compound  space group  case  theory  remark  result
one Ru atom filling a single Co vacancy 0.1 Å beneath the Co/Si-terminated (100) facet of CoSi  -  -  RPBE on rescaled rev-vdW-DF2 geometries  the same calculation in rev-vdW-DF2 missed its lab check on pure metals; the clean slab may be magnetic  Ru-for-Co substitutional energy E_subst (reference states: pure solid Ru, pure ferromagnetic solid Co) -0.09 eV
hydrogen-terminated silicon (111) with one Si-H bond per top-layer atom  -  etch step (*Si)GeH2(OH) → *Si(OH) + GeH2(g) (GeH2 leaving), 1.15 nm² surface cell  r2SCAN+rVV10  the saddle covers only part of the step  zero-point correction to the activation barrier -0.04 eV
bare (111) face of copper  -  reaction [C6H6N]* + RuCp2 → C5H5* + [C6H6N]Ru(C5H5) (RuCp2 = bis(cyclopentadienyl)ruthenium) at a full inhibitor layer of aniline (bound by aniline → C6H6N* + ½ H2; 5.4 per nm²), less one molecule per cell,, 10 Pa gas pressure, 1.48 nm² cell  transition-state theory on rev-vdW-DF2//r2SCAN+rVV10  not checked against measurements; a higher saddle may lie on the way; a lower path may exist; an inhibitor lifts off the surface, over an unknown barrier; from a constrained structure, not a true saddle; with estimated vibrations  log10 of the forward rate constant from the adsorbed state (s⁻¹) at 250 °C -26.6
W  Im-3m  in shear on (123) along [-1-11], other stresses relaxed  r2SCAN  -  shear stress (true) at 1.4% applied shear strain 2.41 GPa; shear stress (true) at 3.5% applied shear strain 5.84 GPa; shear stress (true) at 7% applied shear strain 11.0 GPa; shear stress (true) at 10.5% applied shear strain 15.2 GPa; shear stress (true) at 14% applied shear strain 18.0 GPa; shear stress (true) at 17.5% applied shear strain 18.9 GPa